transition-state theory on r2SCAN+rVV10 predicts that the reaction O-[C3H9Si]* + Hf(NEtMe)4 → O-Hf(NEtMe)3* + [C3H9Si]NEtMe (Hf(NEtMe)4 = tetrakis(ethylmethylamido)hafnium) at a full inhibitor layer of (dimethylamino)trimethylsilane (bound by SiMe3(NMe2) + H* → SiC3H9* + C2H7N; 2.8 per nm²), less one molecule per cell, on a-SiO2 with an OH site density of 4.1 sites/nm² (A = 1.45 nm², P = 10 Pa) (remark: not checked against measurements; one patch of a glass that a learned potential made; the slab has a lower form; with estimated vibrations) has a log10 of the frequency factor for reaction of the adsorbed molecule in s⁻¹ at 250 °C of 8.7 and a common logarithm of the forward reaction rate coefficient (per second, from the adsorbed state) at 250 °C of -12.9. transition-state theory on r2SCAN+rVV10 gives the reaction [C4H9O3P]H* + Ru(EtCp)2 → [C4H9O3P]Ru(EtCp)* + EtCpH (Ru(EtCp)2 = bis(ethylcyclopentadienyl)ruthenium) at a full inhibitor layer of butylphosphonic acid (bound by BuPO3H2 + OH* → PC4H10O3* + H2O; 3.4 per nm²), less one molecule per cell, on a-TiO2 with an OH site density of 4.1 sites/nm² (A = 1.46 nm², P = 10 Pa) (remark: not checked against measurements; from a constrained structure, not a true saddle; one patch of a glass that a learned potential made; the reference layer relaxed to a lower form; with estimated vibrations) a log10 of the frequency factor for reaction of the adsorbed molecule in s⁻¹ at 250 °C of 12.7.